First-principles data

Within optB88-vdW, Al1 Zn3 [C2/m, #12] (biaxial ε∥ = -2%, (010) plane) is found to have a density of states within about 0.2 eV of the Fermi level of 0.278 states/eV per atom and a mean Fermi velocity of 13.72 10⁵ m/s.